A neutral Ba vacancy in KBa3Pt8 [R3m] was studied in r²SCAN, where its change in net magnetic moment per vacancy equals 0.00 Bohr magnetons. A neutral missing scandium atom in Sc₂RuHg [Fm-3m] was studied in r²SCAN, where its change in net magnetic moment per vacancy equals 0.00 Bohr magnetons. A neutral missing arsenic atom in SbAs₃Se₆ [P2₁/m] was studied in r2SCAN+rVV10, where its change in net magnetic moment per vacancy equals 0.00 Bohr magnetons. A neutral missing cadmium atom in Mg₂Cd₂TeSe₃ [C2] was studied in r2SCAN+rVV10, where its change in net magnetic moment per vacancy equals 0.00 Bohr magnetons. A neutral missing hafnium atom in L21 Pd₂HfGa was studied in r²SCAN, where its change in net magnetic moment per vacancy equals 0.00 Bohr magnetons. Within r²SCAN, a neutral missing oxygen atom in Li₂CdTiO₄ [I-42m] is found to have a change in net magnetic moment per vacancy of 0.00 Bohr magnetons. Within HSE06, a neutral missing oxygen atom in CuGa(SO₄)₂ [C2/m] is found to have a change in net magnetic moment per vacancy of 0.00 Bohr magnetons. A neutral missing oxygen atom in Ni₄TiGeO₈ [F-43m] was studied in r2SCAN+U, where its change in net magnetic moment per vacancy equals 0.00 Bohr magnetons.